First-principles data

PBE gives Hf2NbSr3O9 (#123) (in the unit cell of Sr3NbTi2O9) (remark: doubtful) an average DOS within approximately ±0.4 eV of the Fermi level of 0.142 states/eV per atom.
r²SCAN predicts that ordered Sn0.25Si0.75 (#31) (+5.4% [010]/[100] shear strain) has a theoretical lowest direct band-gap energy E_dir of 0.372 eV.
MACE-MPA-0 (machine-learned potential) predicts that tausonite (strontium titanium trioxide) (starting symmetry: Pmmm) has a relative energy E_rel (reference: Pm-3m structure) of 0.00 meV per atom.
PET-OMat-S+D3(BJ) (machine-learned potential) gives In4Te2SeS (P3m1) a mean atomic volume of 32 A^3/atom.